DFT results

Al(CH$_{3}$)I$_{2}$(ads) → AlI$_{2}$(ads) + CH$_{3}$(ads) on Al-terminated theta-CuAl$_{2}$(001) by RPBE//rev-vdW-DF2 (remark: this method puts whole depositions too far uphill) → reaction energy with each species adsorbed separately 0.15 eV
the reaction SiI* → I* + Si* on Si-terminated NiSi2(111) by optB88-vdW//rev-vdW-DF2 (remark: the same calculation in rev-vdW-DF2 missed its lab check; the saddle is mainly another motion than the bond's breaking) → transition-state energy relative to the adsorbed reactant 0.30 eV
gas-phase reaction AlCl2(iPr-amd) → AlCl2 + iPr-amd, iPr-amd: N,N'-diisopropylacetamidinato by a collision-limit estimate on CCSD(T)//PBE0-D3(BJ) (remark: not checked against measurements) → upper-limit estimate of log10(k$_{∞}$ / s⁻¹) at T = 200 °C -38.0, upper-limit estimate of log10(k$_{∞}$ / s⁻¹) at T = 300 °C -27.8, upper-limit estimate of log10(k$_{∞}$ / s⁻¹) at T = 400 °C -20.6
amorphous HfO$_{2}$ surface with an OH density of 6.7 nm⁻², reaction [C4H9S]* + HfCp(NMe2)3 → NMe2* + [C4H9S]Hf(C5H5)(NMe2)2 (HfCp(NMe2)3 = (cyclopentadienyl)tris(dimethylamido)hafnium) at a full inhibitor layer of butanethiol (bound by BuSH + OH* → C4H9S* + H2O; 3.3 per nm²), cell footprint 1.19 nm² by ωB97M-V//r²SCAN+rVV10 (remark: not checked against measurements; from a constrained structure, not a true saddle; one patch of a glass that a learned potential made) → energy of the transition state with respect to the separated reactants 0.18 eV, transition-state energy relative to the adsorbed state 1.19 eV
platinum dialuminide in #225, one O atom captured by the Al monovacancy, 3-fold Al-coordinated O, one Pt transferred from the Pt to the Al sublattice, relative to the defect-free host, O supplied by H$_{2}$O with H$_{2}$ as by-product, Al at its elemental chemical potential by RPBE on rescaled r²SCAN geometries (remark: not checked against measurements) → solution energy without ZPE correction 2.37 eV, heat of solution with the ZPE correction calculated in r2SCAN 2.15 eV
association complex formed by NbF$_{5}$ and AlH(CH$_{3}$)$_{2}$ in the gas phase before they exchange ligands to yield NbHF$_{4}$ and Al(CH$_{3}$)$_{2}$F, spin multiplicity 1 by PW6B95-D3(BJ)//ωB97X-D3(BJ) (remark: not checked against measurements) → enthalpy minus the summed enthalpies of the isolated reactants, all at 298 K -99.4 kJ mol⁻¹
acid-hydrolytic rupture of the Si–N linkage of Si(NHSiH$_{3}$)$_{2}$(NH$_{2}$)-NHSiH$_{3}$ (a molecular model of silicon nitride) by H$_{3}$O⁺ in aqueous media, 3 additional explicit water molecules, 1 M etchant, associative mechanism by PBE0-D3(BJ)/SMD//B3LYP-D4 (remark: this method missed its lab check; in ωB97M-V/SMD it lies below a neighboring minimum, so is no barrier from that side) → ΔG of TS2 vs. separated reactants (H transfer, 25 °C) 6.3 kJ mol⁻¹
gaseous HCOOH, name: formic acid by ωB97X-D3(BJ) → shortest C–O bond distance 1.197 angstrom, longest C–O bond distance 1.342 angstrom, internuclear distance of the O–H bond 0.970 angstrom, internuclear distance of the C–H bond 1.098 angstrom
aqueous conversion of [FeF(H2O)5]⁺ (octahedral, quintet) to [FeF(H2O)4]⁺ (trigonal bipyramidal, quintet), water in the balanced reaction taken as liquid by LC-ωPBE-D3(BJ)/SMD//B3LYP-D4 with no outer waters (remark: not checked against measurements) → change in standard Gibbs free energy at 25 °C 5.7 kJ mol⁻¹
OsAl in Pm-3m by r2SCAN (remark: not checked against measurements) → combined area of the spin-up and spin-down Fermi surfaces 54.7 Å⁻², Fermi velocity averaged over the Fermi surface 8.44 ×10⁵ m/s, electronic density of states at the Fermi energy, N(E$_{F}$) 0.621 states/(eV atom)
diamond-cubic Ge in Fd-3m, Ta on Ge's site, charge -1, 2 unpaired electrons, no free-carrier scattering, 1e20 defects/cm³ by PBEsol (partly with r²SCAN force constants) + T-matrix and Boltzmann transport (remark: the same calculation in r2SCAN missed its lab check on dopants that give free carriers; leaves out scattering by the defect's spin or reorientation; from a small supercell, whose images affect the defect strongly; the host's gap nearly or wholly closes in this functional; sensitive to a small gap between the defect's levels) → phonon thermal conductivity degradation (T = 300 K) 47 %, thermal resistivity increment ΔW (300 K) 18 m K/kW
clean Mo(110), C atom (in C2H5; bonded to 3 H and C, and to Mo of the surface; one of 2 alike) of the adsorbed product of the step ZnEt* → Zn* + Et* (earlier: ZnEt2 dissociates at its bond to Et), θ = 0.89 nm⁻² by r²SCAN ΔSCF on r²SCAN+rVV10 geometries (remark: its lab check passed, but had no case like this; the product may have lower forms) → carbon 1s electron binding energy below the Fermi level after calibration against a single experimental peak 285.13 eV
aluminum in #225, point defect Ru$_{Al}$ by RPBE + defect scattering theory → residual resistivity increase per at.% of defects, dilute limit 5.55 μΩ cm per at.%
NbH$_{5}$ → NbH$_{4}$ + H (gas phase) by B2GP-PLYP-D3(BJ)//ωB97X-D3(BJ) (remark: not checked against measurements) → bond dissociation energy at 0 K 2.30 eV
SiI$_{2}$⁺ + Cl + 2e⁻ channel in electron ionization of gaseous SiClI$_{2}$ by B2GP-PLYP-D3(BJ)//ωB97X-D3(BJ) (remark: not checked against measurements) → thermodynamic threshold energy at 0 K 11.54 eV
α-quartz SiO2(10-10) with 7.6 vicinal silanols per nm², Si atom (in C3H9Si; bonded to 3 C, and to O of the surface) of the adsorbed product of the step O-H* + SiMe3(NMe2) → O-SiMe3* + HNMe2, coverage 0.76 per nm² by r²SCAN+rVV10 (remark: the product may have lower forms) → shortest Si–C bond length 1.85 angstrom, longest Si-C bond distance 1.86 angstrom, Si(adsorbate)-O(surface) bond distance 1.70 angstrom, height along the surface normal, measured from the adsorbate-free slab's topmost heavy atom 1.5 angstrom
CCHCHCHC(C)CHC(ads) on CO-precovered Ru(0001) with a CO areal density of 3.9 × 10^14 cm⁻², 1.02 nm² of surface per periodic cell by optB88-vdW//rev-vdW-DF2 (remark: the same calculation in rev-vdW-DF2 missed its lab check on clean surfaces) → ΔE$_{form}$ (ref. CH$_{4}$(g) and H$_{2}$(g)) 7.55 eV, adsorption energy relative to that on the clean surface (positive = destabilized) 0.01 eV
amorphous indium zinc oxide with an atomic In:Zn ratio of 1:3, In atom (bonded to 5 O; 3.58 Å from the defect) at an O vacancy holding one H (charge -1; as H on metal; the missing O was bonded to 1 In and 3 Zn; nearest metals Zn at 1.5 Å, Zn at 1.7 Å, Zn at 1.8 Å, Zn at 2.6 Å and Zn at 2.9 Å) by HSE06 on r²SCAN geometries (remark: such values missed their lab check, which had only other elements; a learned potential made the glass; metals trap two of the electrons, and in HSE06 such forms are almost never as stable as charge +1) → C_Q(¹¹⁵In) -125 MHz
Pd$_{3}$Lu in #221, DFT-r2SCAN optimised crystal structure by r2SCAN → product of bulk resistivity and electron mean free path, ρ₀λ, for constant mean free path 13.5 ×10⁻¹⁶ Ω m²
the aqueous conversion of [Fe(C2O4)(H2O)4] (octahedral, quintet, ligand bound by 2 carboxyl O) to [Fe(C2O4)(H2O)5] (pentagonal bipyramidal, quintet, ligand bound by 2 carboxyl O), balanced by liquid water; ligand, in any protonation state: oxalate by LC-ωPBE-D3(BJ)/SMD//B3LYP-D4 with no outer waters (remark: not checked against measurements) → change in standard Gibbs free energy at 25 °C 33.4 kJ mol⁻¹
clean W(110), reaction SiH3(NiPr2) → SiH3* + NiPr2* (SiH3(NiPr2) = (diisopropylamino)silane), cell footprint 1.13 nm² by RPBE//r²SCAN+rVV10 (remark: r2SCAN+rVV10 missed its lab check on barriers) → transition-state energy relative to the adsorbed state 1.33 eV, energy of the transition state with respect to the separated reactants -0.71 eV
cubic STO, point defect Co$_{Ti}$ by r²SCAN with HSE06 band edges (remark: not converged with the cell's size; less sure for a partly filled d or f shell; a charge may not be stable; the host's gap is unsure; this method missed its lab check) → ε(−2/−3) − E$_{v}$ 3.22 eV, E$_{c}$ − ε(−2/−3) 0.11 eV
second transition state in the aqueous cleavage of the Si-O bond of Si(OH)3-OAl(OH)2(H2O) (a cluster model of a silicate of Al) by water (helped by H3PO4), 3 further explicit waters, etchant at 1 mol/L, associative path; at this point: H transfer by ωB97M-V/SMD//B3LYP-D4 → Wiberg bond order between the central Si and the leaving O 0.56, IAO charge on the central Si atom 1.88 e, net atomic charge of the leaving O from IAO population analysis -0.96 e
CsCl-type ruthenium aluminide, point defect Ag$_{Al}$ by PBEsol (remark: not checked against measurements) → relaxation volume 4.0 Å3, rate of change of formation energy with (001) in-plane biaxial tensile strain -57 meV/%, strain derivative of the defect formation energy under uniaxial tension along [100] -19 meV/%
clean Cu(100), ordered monolayer of the phosphonic acid C11H25O3P (R-PO(OH)2 → RPO3H* + ½ H2, R = undecyl) by r²SCAN+rVV10 on rev-vdW-DF2 geometries (remark: not checked against measurements; a small difference, which magnifies errors; at one density or more, a proton has passed between the heads, so the equation gives their average form) → differential reaction energy per molecule from 4.51 to 5.26 molecules/nm² (negative = favorable) -2.5 eV
amorphous InGaZnO$_{4}$ with a low mass density of 5.53 g cm⁻³, Ga atom (bonded to 4 O; 3.76 Å from the defect) at an O vacancy holding one H (charge -1; as H on metal; the missing O was bonded to 1 Ga and 2 Zn; nearest metals Ga at 1.8 Å, Zn at 2.1 Å, Zn at 2.6 Å, In at 2.9 Å and Ga at 3.1 Å) by HSE06 on r²SCAN geometries (remark: such values missed their lab check; a learned potential made the glass; the structure isn't a minimum in HSE06; it may ionize in a larger cell; metals trap two of the electrons, and in HSE06 such forms are almost never as stable as charge +1; includes a lasting rearrangement of the glass) → quadrupole interaction constant C_Q of the ⁷¹Ga nucleus -13.6 MHz
a-In–Ga–Zn–O with cation ratio In:Ga:Zn = 1:4:1, O atom (bonded to 2 In and 1 Ga; 2.78 Å from the defect) at interstitial H (charge -1; as H on metal; nearest metals In at 1.9 Å, In at 2.0 Å, Zn at 2.8 Å, In at 2.9 Å and Ga at 3.2 Å) by r2SCAN (remark: such values missed their lab check; a learned potential made the glass; usually not the lowest form at this charge) → ¹⁷O quadrupolar coupling constant C_Q 4.97 MHz, η (EFG) 0.88
wurtzite AlN in P63mc, As on N's site, charge +2, spin 1, about Cs symmetry, nucleus: Al with 3 N at 1.83 to 1.85 Å and 1 As at 2.37 Å, 2.37 Å from the atom with the most spin, mean of 2 alike by DD-PBE0 on HSE06 geometries (remark: the isotropic part lacks core polarization) → ²⁷Al isotropic hyperfine coupling constant -8.78 MHz, axial hyperfine coupling constant b of ²⁷Al with A∥ = a + 2b 5.20 MHz
amorphous Al2O3 with 7.2 OH per nm², reaction OH* + PhCOOH → C7H5O2* + H2O (PhCOOH = benzoic acid), 1.11 nm² cell by HSE06-D3(BJ)//r²SCAN+rVV10 (remark: r2SCAN+rVV10 missed its lab check on barriers; a lower path may exist; an unconfirmed saddle; includes a surface proton's move; one patch of a glass that a learned potential made; the slab has a lower form) → transition-state energy relative to the adsorbed state 0.44 eV
SiF2 adsorbed on TiN(111), with a full layer of NH in the places of the next N, coverage 1.08 per nm², intact by r²SCAN+rVV10 (remark: an idealized termination) → Q$_{Bader}$(adsorbate), net 1.52 e, work function change upon adsorption 0.65 eV
gaseous GeMe3Br, name: bromotrimethylgermane by PBE0-D3(BJ)//ωB97X-D3(BJ) (remark: not checked against measurements; the ion is at best metastable) → anion vertical detachment energy (anion consists of loosely bound fragments) 3.33 eV
single gas-phase pair of neutral Rh and Sb atoms, state: lowest found, energy reference: free atoms by scalar-relativistic PBE0 (remark: not checked against measurements) → interaction energy ΔE$_{int}$ at 1.4 Å 43.79 eV, interaction energy ΔE$_{int}$ at 1.5 Å 27.00 eV, interaction energy ΔE$_{int}$ at 1.6 Å 15.89 eV, interaction energy ΔE$_{int}$ at 1.8 Å 4.224 eV, interaction energy ΔE$_{int}$ at 2 Å -0.241 eV, interaction energy ΔE$_{int}$ at 2.2 Å -1.561 eV